Computed values

| formula | symmetry | system | theory | remark | a_iso(¹¹⁹Sn) [MHz] | A_dip(¹¹⁹Sn) (A∥ = A_iso + 2A_dip) [MHz] |
|---|---|---|---|---|---|---|
| rutile stannic oxide | P42/mnm | Zn-for-Sn substitution (Zn_Sn), charge 0, spin 1, about C2v symmetry, nucleus: Sn with 6 O at 2.01 to 2.14 Å, 2.14 Å from the atom with the most spin, mean of 2 alike | DD-PBE0 on HSE06 geometries | a lower, rearranged state exists; the isotropic part lacks core polarization | 75.9 | 2.80 |